First-principles data

r²SCAN run on GaAl5 (P-6m2) finished: formation enthalpy = 0.1 eV atom⁻¹
MACE-MPA-0 (machine-learned potential) run on Ta2AlO6 (P4_2/mnm, no. 136), (100) face, 4.6 Å thick layer finished: surface energy = 1.1 J m⁻²
PET-MAD-S 1.6 (machine-learned potential) run on LaRuPdSi2 (I-4m2, no. 119) finished: C44 = 75.30 GPa, ν (Hill average) = 0.257, polycrystalline longitudinal elastic wave velocity vl = 4.968 km/s, polycrystalline shear wave velocity = 2.843 km/s, θD from the mean sound velocity = 359.5 K
PET-OMAD-S (machine-learned potential) run on Pt2Au2Cu3 (P-1, no. 2), neutral platinum-on-copper antisite (next to 4 Au, 6 Cu and 2 Pt), 28-site supercell, all Δμ = 0 relative to the elemental phases finished: E_f = 0.2 eV
r²SCAN run on PbTe (P63/mmc) finished: calculated VBM–CBM gap = 0.4 eV; vs experiment: PbTe (Fm-3m): band gap 0.3 eV (298 K)
r²SCAN run on indium(II) telluride (Fm-3m, no. 225), zirconium incorporated on the indium sublattice, sublattice concentration 1/16 finished: cell parameter a = 6.251 Å, mean dopant–neighbour distance over the 6 closest atoms = 2.944 Å, per-atom volume change ΔV/V0 = 0.980 %
HSE run on Ga8As5Sb3 (Pmm2, no. 25) finished: calculated widest DOS gap near the Fermi level EF = 0.669 eV, calculated E_gap (HOMO-LUMO) = 0.669 eV
HSE run on aluminium (I4/mmm, no. 139), iridium on a lattice site, doped with 6.25% iridium finished: electronic DOS in a window of about ±0.4 eV centered on the Fermi energy = 0.343 states/eV per atom
HSE run on CuHf2Bi3 (P-4m2, no. 115), antimony incorporated on the bismuth sublattice (8-fold site), sublattice concentration 1/12 finished: ΔE_sub = -0.7 eV
PBEsol+D3(BJ) run on Mg2Si (Fm-3m), In substituting for Mg, 1 in 16 finished: calculated E_gap (HOMO-LUMO) = 0.000 eV
HSE run on SnGe3Si (Cm, no. 8), nitrogen incorporated on the germanium sublattice (site 1 of 6), sublattice concentration 1/18 (remark: doubtful: it includes the strain energy of another functional's geometry) finished: ΔE_sub = 2.2 eV
r²SCAN run on Li3WO3F3 (R3, no. 146) (remark: doubtful) finished: average electron effective mass = 6.80 mₑ